DFT results

| crystal | symmetry | case | method | remark | result |
|---|---|---|---|---|---|
| ScTe (scandium monotelluride) | P6_3/mmc | (11-20) face, 6.1 Å thick layer | GGA-PBEsol | - | WF 3.37 eV |
| W2GeSi3 | P2_1/m | Sb on the Ge site (Sb_{Ge}), 1 out of 4 | GGA-PBEsol | - | mean density of states in a window of roughly ±0.4 eV centred on E_F 0.191 states/eV per atom |
| RhNiP | P-62m | - | PBEsol+DMFT | - | highest long-lived on-site d-electron moment in the paramagnetic (PM) phase 0.036 Bohr magnetons; largest instantaneous d-shell magnetic moment 1.182 Bohr magnetons; effective mass enhancement 1.149 |
| MnZn2WO6 | R3 | Bi substituting for Mn, 1 in 4 | r²SCAN+rVV10 | not the ground state; doubtful: it includes the strain energy of another functional's geometry | energy of substitution 3.63 eV |
| VSi2 (vanadium disilicide) | P3_212 | Bi on the vanadium site (Bi_{V}), 1 out of 9 | r²SCAN+SOC | doubtful: it includes the strain energy of another functional's geometry | energy of substitution 7.92 eV |
| BaCa2Mg2Sn2 | R-3m | (10-11) face, 13.0 Å thick layer | HSE | - | WF 3.48 eV |
| VPtGa | I4mm | neutral Ga vacancy defect (Va_{Ga}), vs. pure elements, 27 atoms/cell | BEEF-vdW | doubtful: it includes the strain energy of another functional's geometry | ΔE_f 1.04 eV |
| ZrSeTe | P2_1/m | sheet, 1-layer-thick film | optB86b-vdW | - | mean density of states in a window of roughly ±0.2 eV centred on E_F 0.182 states/eV per atom |
| Be3ZnS2Se2 | Cmm2 | As on the S site (As_{S}), 1 out of 8 | r²SCAN0 | doubtful | calculated largest gap near E_F 1.829 eV |
| YFeIrSi2 | I-4m2 | Al on the Fe site (Al_{Fe}), 1 out of 5 | LDA | doubtful: it includes the strain energy of another functional's geometry | energy of substitution 0.61 eV |
| SrMgLaIn | P4mm | (110) surface, 8.4 Å film | GGA-PBEsol | - | WF 3.09 eV |
| FeBi2O6 | P4_2/mnm | As on the Bi site (As_{Bi}), 1 out of 8 | GAM | - | mean density of states in a window of roughly ±0.4 eV centred on E_F 0.158 states/eV per atom; spin polarisation near the Fermi level -38.15 %; net spin magnetisation per cell 16.86 Bohr magnetons; maximum local spin moment 3.881 Bohr magnetons |